Computed values

According to r2SCAN, Ta5Mo3 (P2/m) has a 44 component of the elastic stiffness tensor in Voigt notation of 89.3 GPa, a 55 component of the elastic stiffness tensor in Voigt notation of 87.7 GPa, a 66 component of the elastic stiffness tensor in Voigt notation of 78.2 GPa, a 15 component of the elastic stiffness tensor in Voigt notation of -15.2 GPa, a 25 component of the elastic stiffness tensor in Voigt notation of 3.2 GPa and a 35 component of the elastic stiffness tensor in Voigt notation of 17.4 GPa.
According to r2SCAN+rVV10, RbTlNpSe3 (#11) has a m*e (∥ layers) of 12 m_e, an electron density-of-states effective mass of 15 m_e, an effective density of states at the conduction band edge at 300 K of 1.4e+21 cm⁻³, a gap to the next-higher conduction band in the same spin channel of 0.00 eV, a hole effective mass mp* of 2.3 m_e and an in-plane hole mass of 3.2 m_e.
At the r2SCAN+rVV10 level, C11H10BrN3O (#2) shows a mean net atomic charge of C from Bader analysis of 0.19 e, a mean net atomic charge of H from Bader analysis of 0.08 e, a mean net atomic charge of O from Bader analysis of -1.20 e, a mean net atomic charge of N from Bader analysis of -0.55 e and a mean net atomic charge of Br from Bader analysis of -0.08 e.
At the r2SCAN level, ordered Cs0.5K0.5C (#62) shows a B0 of 20 GPa.
According to r2SCAN+U+rVV10, Zn2MnCl6 (#15) has a Bader volume averaged over Zn sites of 12.4 Å^3, a Bader volume averaged over Mn sites of 11.5 Å^3 and a Bader volume averaged over Cl sites of 28.5 Å^3.
According to r2SCAN, Pd12Al3Bi (#123) has a distance between the nearest palladium and aluminum atoms of 2.70 Å, a NN Pd–Pd separation of 2.72 Å and a distance between the nearest palladium and bismuth atoms of 2.79 Å.
According to r2SCAN+U+rVV10, C4H8CoO7 (#2) has a 24 component of the elastic stiffness tensor in Voigt notation of -13.9 GPa, a 25 component of the elastic stiffness tensor in Voigt notation of 3.3 GPa, a 26 component of the elastic stiffness tensor in Voigt notation of 2.9 GPa, a 34 component of the elastic stiffness tensor in Voigt notation of -23.0 GPa, a 35 component of the elastic stiffness tensor in Voigt notation of 7.4 GPa and a 36 component of the elastic stiffness tensor in Voigt notation of -2.8 GPa.
According to r2SCAN, U4Ru7Ge6 (Im-3m) has an average volume per atom of 17 Å³/atom.
According to r2SCAN, Ca2Pt4AlSn3 (#115) has an interband ε2 at 0.5 eV of 89, an interband ε2 at 0.75 eV of 69, an interband ε2 at 1 eV of 32, an interband ε2 at 1.25 eV of 22, an interband ε2 at 1.5 eV of 17 and an interband ε2 at 2 eV of 8.6.
According to r2SCAN, Cu4AuZn3 (#51) has a L* (CIELAB colour) of 91, a CIELAB red-green coordinate a* of -2, a CIE b* of 22 and a C* value in CIELAB color space of 23.
According to HSE06, C15H11BrF3NO2S (#4) has a computed Eg of 4.7 eV.
At the r2SCAN level, Mg8AgIn2 (#123) shows a plasma energy of 6.32 eV, a Fermi velocity vF (rms) of 10.2 ×10⁵ m/s, a product of electrical resistivity ρ and carrier mean free path λ of 13.0 ×10⁻¹⁶ Ω m², a plasma frequency along the direction where it is lowest of 5.94 eV, a maximum plasma energy ħω_p of 6.50 eV and a ρ × λ (best axis) of 12.3 ×10⁻¹⁶ Ω m².
At the r2SCAN+U level, BaCuCm2O5 (#127) shows a Cu NQCC (absolute value) of 5.20 MHz and a highest zero-field quadrupole resonance frequency of the Cu nuclei of 2.72 MHz.
According to r2SCAN, CoIr2Zn (#160) (remark: metallic, and in good metals electrons carry most of the heat) has a ratio of bulk to shear moduli (K/G) of 2.11, a longitudinal acoustic velocity of 5.12 km s⁻¹, a shear-wave speed cs of 2.76 km s⁻¹, an average speed of sound of 3.08 km s⁻¹, a θD of 387 K and a minimal lattice thermal conductivity (k_min) of 1.1 W/m·K.
At the r2SCAN level, HfPo (P63/mmc) shows an average interband contribution to Im(ε) in the 800–2500 nm range of 36.
At the r2SCAN+rVV10 level, Tl4USe4 (C2/m) shows an average volume per atom of 30 Å³/atom.
According to r2SCAN+rVV10, Fe2VSe3 (P21/m) has a Bader volume averaged over Fe sites of 12.4 Å^3, a Bader volume averaged over V sites of 10.7 Å^3 and a Bader volume averaged over Se sites of 28.6 Å^3.
At the r2SCAN level, Ce6Mg23As (#225) shows an electron occupation of the 4p subshell per arsenic atom of 3.7 and a DOS-weighted average of E − EF over occupied As 4p states of -2.65 eV.
According to r2SCAN+rVV10, C5H4ClNO3S (#14) has a computed min. direct gap of 3.23 eV.
According to HSE06, C13H8BrI2NO (#2) has a computed Eg of 2.8 eV.
At the r2SCAN+rVV10 level, Ta2RhTe6 (#12) shows a Rh 4d partial density of states at the Fermi level per eV per Rh atom of 0.31, a Ta 5d partial density of states at the Fermi level per eV per Ta atom of 0.76, a Te 5s partial density of states at the Fermi level per eV per Te atom of 0.014 and a Te 5p partial density of states at the Fermi level per eV per Te atom of 0.31.
According to r2SCAN, IrGa3 (Imm2) has an interband ε2 at 0.5 eV of 15, an interband ε2 at 0.75 eV of 16, an interband ε2 at 1 eV of 20, an interband ε2 at 1.25 eV of 23, an interband ε2 at 1.5 eV of 26 and an interband ε2 at 2 eV of 23.
According to r2SCAN, YNpAs2 (#123) has a L* (CIELAB colour) of 64, a CIELAB red-green coordinate a* of 0.00, a CIE b* of -1 and a C* value in CIELAB color space of 1.
At the r2SCAN+U level, BiMnFeAmO6 (#4) shows a computed min. direct gap of 0.71 eV and a computed band gap including spin-orbit coupling of 0.00 eV.